monoclinic HfO2, K interstitial migration, charge state +1 / RPA+ on HSE06's orbitals (remark: this method missed its lab check) / activation energy for migration along [0 1 0] 2.39 eV
rhombohedral PdPt3Se8(0001) surface in R-3m, terminated by 4 Se, with PdPt3 beneath / r²SCAN+rVV10 / cleavage energy 21.7 meV/Å^2 / direction-averaged surface stress (tensile positive) 0.1 N/m
alpha-Si3N4 in P31c, Al on Si's site, site 6c at 0.09 0.83 0.29 / r²SCAN with HSE06 band edges (remark: further charges may be stable) / acceptor level (0/−1) above Ev 1.12 eV / acceptor level (0/−1) below Ec 5.02 eV
trigonal AgInSe2(10-10) surface in P3m1, terminated by a half-occupied layer of InSe, with AgSe beneath / r²SCAN+rVV10 / workfunction 5.33 eV